Computed values

r²SCAN with semicore states predicts that an O atom (bonded to 3 In and 1 Zn at 1.96 to 2.18 Å) in amorphous InGaZnO_x (In/Ga/Zn molar ratio 3/1/2) (sample 6, generated by quenching, no defect introduced) (remark: such values missed their lab check; a learned potential made the glass) has a ¹⁷O QCC (C_Q) of -0.91 MHz.